Computed values

HSE06 gives monoclinic ZrO2 of space group P21/c doped with Sc at a 12.5% cation-site fraction and F at a 6.25% anion-site fraction (stress-free, one quasi-random Zr28Sc4O60F4 cell) (remark: not checked against measurements) a shortest edge length of the pseudo-cubic unit cell of 5.157 Å, an intermediate pseudo-cubic cell parameter of 5.181 Å and a longest cell edge in the pseudocubic setting of 5.325 Å. PBEsol gives monoclinic (P21/c) HfO2 with Al on 12.5% of the cation sites and compensating vacancies on 3.12% of the O sites (clamped to the polar phase's (001) plane at +2% biaxial strain, in its own lowest orientation, one quasi-random Hf28Al4O62 cell) (remark: not checked against measurements) a shortest edge length of the pseudo-cubic unit cell of 5.039 Å, an intermediate pseudo-cubic cell parameter of 5.076 Å and a longest cell edge in the pseudocubic setting of 5.348 Å. r2SCAN+rVV10 gives antipolar Pbca-ZrO2 with 12.5% of the host cations replaced by lutetium and 12.5% by niobium (stress-free, one quasi-random Zr24Lu4Nb4O64 cell) (remark: not checked against measurements) a shortest edge length of the pseudo-cubic unit cell of 5.028 Å, an intermediate pseudo-cubic cell parameter of 5.086 Å and a longest cell edge in the pseudocubic setting of 5.253 Å. r2SCAN+rVV10 gives Ce-doped antipolar orthorhombic Pbca Hf0.5Zr0.5O2 with 6.25% of the cation sites occupied by Ce (clamped to the polar phase's (001) plane at 0% biaxial strain, in its own lowest orientation, one quasi-random Hf15Zr15Ce2O64 cell) (remark: not checked against measurements) a shortest edge length of the pseudo-cubic unit cell of 5.046 Å, an intermediate pseudo-cubic cell parameter of 5.067 Å and a longest cell edge in the pseudocubic setting of 5.270 Å. r2SCAN predicts that antipolar Pbca-ZrO2 with 6.25% of the host cations replaced by yttrium and 6.25% by tantalum (stress-free, one quasi-random Zr28Y2Ta2O64 cell) (remark: not checked against measurements) has a shortest edge length of the pseudo-cubic unit cell of 5.054 Å, an intermediate pseudo-cubic cell parameter of 5.105 Å and a longest cell edge in the pseudocubic setting of 5.271 Å. LDA gives Ti-doped t-ZrO2 (P42/nmc, 6.25% Ti on cation sites) (clamped to the polar phase's (111) plane at -1% biaxial strain, in its own lowest orientation, one quasi-random Zr30Ti2O64 cell) (remark: not checked against measurements) a shortest edge length of the pseudo-cubic unit cell of 5.006 Å, an intermediate pseudo-cubic cell parameter of 5.016 Å and a longest cell edge in the pseudocubic setting of 5.109 Å. HSE06 predicts that Sn:HfO2, monoclinic P21/c, with Sn on 3.12% of cation sites and uncompensated V_O on 3.12% of O sites (stress-free, one quasi-random Hf31SnO62 cell) (remark: not checked against measurements) has a shortest edge length of the pseudo-cubic unit cell of 5.125 Å, an intermediate pseudo-cubic cell parameter of 5.158 Å and a longest cell edge in the pseudocubic setting of 5.316 Å. r2SCAN+rVV10 gives monoclinic (P21/c) Hf0.5Zr0.5O2 with Mg on 6.25% of the cation sites and compensating vacancies on 3.12% of the O sites (stress-free, one quasi-random Hf15Zr15Mg2O62 cell) (remark: not checked against measurements) a shortest edge length of the pseudo-cubic unit cell of 5.124 Å, an intermediate pseudo-cubic cell parameter of 5.163 Å and a longest cell edge in the pseudocubic setting of 5.291 Å. r2SCAN predicts that monoclinic (P21/c) HfO2 where Y and Gd occupy 6.25% and 6.25% of the cation sites and compensating vacancies occupy 3.12% of the O sites (stress-free, one quasi-random Hf28Y2Gd2O62 cell) (remark: not checked against measurements) has a shortest edge length of the pseudo-cubic unit cell of 5.164 Å, an intermediate pseudo-cubic cell parameter of 5.209 Å and a longest cell edge in the pseudocubic setting of 5.326 Å. LDA predicts that t-Hf0.5Zr0.5O2:Mg (P42/nmc) with 3.12% Mg on the cation sublattice and 1.56% charge-compensating V_O on the O sublattice (clamped to the polar phase's (111) plane at 0% biaxial strain, in its own lowest orientation, one quasi-random Zr16Hf15MgO63 cell) (remark: not checked against measurements) has a shortest edge length of the pseudo-cubic unit cell of 5.017 Å, an intermediate pseudo-cubic cell parameter of 5.017 Å and a longest cell edge in the pseudocubic setting of 5.109 Å. HSE06 predicts that t-Hf0.5Zr0.5O2:Fe (P42/nmc) with 6.25% Fe on the cation sublattice and 1.56% charge-compensating V_O on the O sublattice (stress-free, one quasi-random Hf15Zr15Fe2O63 cell) (remark: not checked against measurements; the tetragonal cell is distorted, and is tetragonal only on average) has a shortest edge length of the pseudo-cubic unit cell of 5.073 Å, an intermediate pseudo-cubic cell parameter of 5.085 Å and a longest cell edge in the pseudocubic setting of 5.207 Å. r2SCAN predicts that Ti-doped antipolar orthorhombic Pbca Hf0.5Zr0.5O2 with 6.25% of the cation sites occupied by Ti (clamped to the polar phase's (001) plane at -3% biaxial strain, in its own lowest orientation, one quasi-random Hf15Zr15Ti2O64 cell) (remark: not checked against measurements) has a shortest edge length of the pseudo-cubic unit cell of 4.880 Å, an intermediate pseudo-cubic cell parameter of 5.107 Å and a longest cell edge in the pseudocubic setting of 5.270 Å. r2SCAN gives Ge:Hf0.5Zr0.5O2, monoclinic P21/c, with Ge on 6.25% of cation sites and uncompensated V_O on 1.56% of O sites (stress-free, one quasi-random Hf15Zr15Ge2O63 cell) (remark: not checked against measurements) a shortest edge length of the pseudo-cubic unit cell of 5.123 Å, an intermediate pseudo-cubic cell parameter of 5.186 Å and a longest cell edge in the pseudocubic setting of 5.327 Å. r2SCAN+rVV10 predicts that monoclinic (P21/c) ZrO2 with Be on 3.12% of the cation sites and compensating vacancies on 1.56% of the O sites (clamped to the polar phase's (001) plane at -2% biaxial strain, in its own lowest orientation, one quasi-random Zr31BeO63 cell) (remark: not checked against measurements) has a shortest edge length of the pseudo-cubic unit cell of 4.976 Å, an intermediate pseudo-cubic cell parameter of 5.164 Å and a longest cell edge in the pseudocubic setting of 5.351 Å. r2SCAN+rVV10 predicts that Ce-doped antipolar orthorhombic Pbca HfO2 with 9.38% of the cation sites occupied by Ce (stress-free, one quasi-random Hf29Ce3O64 cell) has a shortest edge length of the pseudo-cubic unit cell of 5.038 Å, an intermediate pseudo-cubic cell parameter of 5.092 Å and a longest cell edge in the pseudocubic setting of 5.247 Å. PBEsol predicts that La-doped monoclinic Hf0.5Zr0.5O2 (P21/c) with La on 6.25% of cation sites and charge-compensating vacancies on 1.56% of O sites (clamped to the polar phase's (111) plane at +2% biaxial strain, in its own lowest orientation, one quasi-random Hf15Zr15La2O63 cell) (remark: not checked against measurements) has a shortest edge length of the pseudo-cubic unit cell of 4.983 Å, an intermediate pseudo-cubic cell parameter of 5.143 Å and a longest cell edge in the pseudocubic setting of 5.339 Å. LDA gives ZrO2 (Pca2₁) doped with Ce at 6.25% of the cation sublattice (clamped to the polar phase's (111) plane at +3% biaxial strain, in its own lowest orientation, one quasi-random Zr30Ce2O64 cell) (remark: not checked against measurements) a shortest edge length of the pseudo-cubic unit cell of 5.107 Å, an intermediate pseudo-cubic cell parameter of 5.110 Å and a longest cell edge in the pseudocubic setting of 5.289 Å. r2SCAN gives tetragonal (P42/nmc) Hf0.5Zr0.5O2 with Ca on 6.25% of the cation sites and compensating vacancies on 3.12% of the O sites (clamped to the polar phase's (111) plane at 0% biaxial strain, in its own lowest orientation, one quasi-random Hf15Zr15Ca2O62 cell) (remark: not checked against measurements; the tetragonal cell is distorted, and is tetragonal only on average) a shortest edge length of the pseudo-cubic unit cell of 5.110 Å, an intermediate pseudo-cubic cell parameter of 5.122 Å and a longest cell edge in the pseudocubic setting of 5.192 Å. PBEsol gives HfO2 (Pca2₁) doped with Si at 6.25% of the cation sublattice (clamped to the polar phase's (001) plane at -2% biaxial strain, in its own lowest orientation, one quasi-random Hf30Si2O64 cell) (remark: not checked against measurements) a shortest edge length of the pseudo-cubic unit cell of 4.888 Å, an intermediate pseudo-cubic cell parameter of 5.084 Å and a longest cell edge in the pseudocubic setting of 5.159 Å. r2SCAN+rVV10 predicts that antipolar Pbca-ZrO2 with 3.12% of the host cations replaced by scandium and 3.12% by niobium (stress-free, one quasi-random Zr30ScNbO64 cell) (remark: not checked against measurements) has a shortest edge length of the pseudo-cubic unit cell of 5.024 Å, an intermediate pseudo-cubic cell parameter of 5.078 Å and a longest cell edge in the pseudocubic setting of 5.253 Å. PBEsol gives tetragonal (P42/nmc) ZrO2 with Ge on 6.25% of the cation sites, with the dopants filling adjacent cation planes in turn, normal to the polar phase's b axis (stress-free, Zr30Ge2O64 cell) (remark: not checked against measurements) a shortest edge length of the pseudo-cubic unit cell of 5.063 Å, an intermediate pseudo-cubic cell parameter of 5.064 Å and a longest cell edge in the pseudocubic setting of 5.146 Å. LDA predicts that the antipolar Pbca phase of Hf0.5Zr0.5O2 (clamped to the polar phase's (001) plane at -1% biaxial strain, in its own lowest orientation, one quasi-random Hf16Zr16O64 cell) (remark: not checked against measurements) has a shortest edge length of the pseudo-cubic unit cell of 4.947 Å, an intermediate pseudo-cubic cell parameter of 5.042 Å and a longest cell edge in the pseudocubic setting of 5.146 Å. r2SCAN+rVV10 predicts that monoclinic (P21/c) ZrO2 where Gd and Si occupy 6.25% and 3.12% of the cation sites and compensating vacancies occupy 1.56% of the O sites (stress-free, one quasi-random Zr29Gd2SiO63 cell) (remark: not checked against measurements) has a shortest edge length of the pseudo-cubic unit cell of 5.167 Å, an intermediate pseudo-cubic cell parameter of 5.201 Å and a longest cell edge in the pseudocubic setting of 5.363 Å. r2SCAN predicts that antipolar Pbca-Hf0.5Zr0.5O2 with 12.5% of the host cations replaced by indium and 12.5% by tantalum (stress-free, one quasi-random Hf12Zr12In4Ta4O64 cell) (remark: not checked against measurements) has a shortest edge length of the pseudo-cubic unit cell of 5.015 Å, an intermediate pseudo-cubic cell parameter of 5.077 Å and a longest cell edge in the pseudocubic setting of 5.237 Å.